Calculated properties

According to r²SCAN+rVV10//rev-vdW-DF2, the reaction Mo((CH<sub>3</sub>)<sub>3</sub>CN)2(N(CH<sub>3</sub>)<sub>2</sub>)2* → Mo((CH<sub>3</sub>)<sub>3</sub>CN)2(CH<sub>3</sub>NCH<sub>2</sub>)(N(CH<sub>3</sub>)<sub>2</sub>)* + H* on Mo(110) precovered with 9.1 CO per nm² (1.75 nm² cell) (remark: the same calculation in rev-vdW-DF2 missed its lab check on clean surfaces' barriers; it binds differently on the clean surface) has an energy of the transition state less that on the clean surface, both relative to the gas of 3.92 eV.
According to r²SCAN+rVV10//rev-vdW-DF2, the reaction Mo((CH3)3CN)2(N(CH3)2)2* → Mo(CH3C(CH2)(CH3)N)((CH3)3CN)(N(CH3)2)2* + H* on Si-terminated tetragonal MoSi2(112) precovered with 4.8 CH3 per nm² (1.65 nm² cell) (remark: the same calculation in rev-vdW-DF2 missed its lab check on clean surfaces' barriers; the surface itself rearranges; the layer rearranges into a higher form than its reference, and a lower one may exist; it binds differently on the clean surface) has an energy of the transition state less that on the clean surface, both relative to the gas of 2.95 eV.
At the optB88-vdW//rev-vdW-DF2 level, the formation of SiH<sub>3</sub>SiH<sub>2</sub>* and SiH<sub>3</sub>* from Si<sub>3</sub>H<sub>8</sub>* on the Si-terminated (110) face of Mo<sub>3</sub>Si precoated with silicon at 8.9 at./nm² (1.35 nm² cell) (remark: the same calculation in rev-vdW-DF2 missed its lab check on clean surfaces' barriers; it binds differently on the clean surface) shows an energy of the transition state less that on the clean surface, both relative to the gas of 1.72 eV.
According to rev-vdW-DF2, the reaction Ru(cymene)(tmm)* → Ru(CH2C(CH)CH2)(cymene)* + H* on Ru(0001) precovered with 1.9 tmm per nm² (1.59 nm² cell, cymene: p-cymene, tmm: trimethylenemethane) (remark: this method missed its lab check on clean surfaces' barriers; the barrier may be too low, as DFT didn't follow the whole path; the clean surface's value is doubtful; it binds differently on the clean surface) has an energy of the transition state less that on the clean surface, both relative to the gas of 0.64 eV.
According to optB88-vdW//rev-vdW-DF2, the reaction SiCH3* → CH3* + Si* on Si-terminated NbSi2(10-12) precovered with 9.8 C per nm² (1.53 nm² cell) (remark: the same calculation in rev-vdW-DF2 missed its lab check on clean surfaces' barriers; the layer has a lower arrangement that the search missed; the surface itself rearranges; counts from the reactant's rearranged layer; the top may be too high, as its layer is in a higher form than the reactant's; the search may have missed a lower arrangement of the layer; may include a further rebuilding of the surface; the layer is metastable) has an energy of the transition state less that on the clean surface, both relative to the gas of 1.32 eV.
At the optB88-vdW//rev-vdW-DF2 level, H abstraction from CH<sub>3</sub>CH<sub>2</sub>OH* forming CH<sub>3</sub>CH<sub>2</sub>O* and H* on Rh(111) functionalized with 1.9 acac per nm² (1.57 nm² cell, acac: acetylacetonate) (remark: the same calculation in rev-vdW-DF2 missed its lab check on clean surfaces' barriers; the barrier may be too high, as the path starts above the reactants' lowest state; the clean surface's cell may differ in width) shows an energy of the transition state less that on the clean surface, both relative to the gas of -0.01 eV.
According to optB88-vdW//rev-vdW-DF2, the reaction SiH3Cl* → SiH3* + Cl* on Co/Si-terminated CoSi(100) precovered with 8.5 Cl per nm² (1.17 nm² cell) (remark: the same calculation in rev-vdW-DF2 missed its lab check on clean surfaces' barriers; the saddle has no imaginary mode on a rigid slab; the layer rearranges into a higher form than its reference, and a lower one may exist; it binds differently on the clean surface) has an energy of the transition state less that on the clean surface, both relative to the gas of 4.42 eV.
According to r²SCAN+rVV10//rev-vdW-DF2, the dissociation of adsorbed CH<sub>3</sub>CH<sub>2</sub>I into adsorbed CH<sub>3</sub>CHI and H on the Ir(111) surface precovered with 1.9 MeCp ligands per nm² (1.61 nm² cell) (remark: the same calculation in rev-vdW-DF2 missed its lab check on clean surfaces' barriers; the barrier may be too high, as the path starts above the reactants' lowest state; the clean surface's cell may differ in width) has an energy of the transition state less that on the clean surface, both relative to the gas of 0.50 eV.
At the RPBE//rev-vdW-DF2 level, H<sub>2</sub>* + Cl* → HCl* + H* on Al/Sc-terminated Al<sub>3</sub>Sc(111) with a Cl precoverage of 8.6 per nm² (1.16 nm² cell) (remark: it binds differently on the clean surface) shows an energy of the transition state less that on the clean surface, both relative to the gas of 1.10 eV.
At the rev-vdW-DF2 level, the reaction Ni(tmeda)Cl2* → Ni(CH3N(CH2)CH2CH2N(CH3)CH3)Cl2* + H* on Ni/Si-terminated NiSi(111) precovered with 7.8 Ni per nm² (1.54 nm² cell, tmeda: tetramethylethylenediamine) (remark: this method missed its lab check on clean surfaces' barriers; the clean surface's value is doubtful; it binds differently on the clean surface) shows an energy of the transition state less that on the clean surface, both relative to the gas of -1.12 eV.
At the RPBE//rev-vdW-DF2 level, RuH<sub>2</sub>(PF<sub>3</sub>)<sub>4</sub>(ads) → RuH<sub>2</sub>(PF<sub>3</sub>)<sub>3</sub>(ads) + PF<sub>3</sub>(ads) on the Al-terminated (100) surface of RuAl at a CH<sub>3</sub>CH(CH<sub>2</sub>)CH<sub>3</sub> precoverage of 1.9 nm⁻² (1.61 nm² cell) (remark: the clean surface's value is doubtful; further bonds break past the saddle) shows an energy of the transition state less that on the clean surface, both relative to the gas of 0.72 eV.
At the optB88-vdW//rev-vdW-DF2 level, the reaction Al(CH<sub>3</sub>)<sub>3</sub>* → Al(CH<sub>3</sub>)<sub>2</sub>* + CH<sub>3</sub>* on Al/Ni-terminated NiAl(110) precovered with 1.2 iPr-dad per nm² (1.64 nm² cell, iPr-dad: 1,4-diisopropyl-1,4-diazabutadiene) (remark: the same calculation in rev-vdW-DF2 missed its lab check on clean surfaces' barriers; the clean surface's cell may differ in width) shows an energy of the transition state less that on the clean surface, both relative to the gas of -0.14 eV.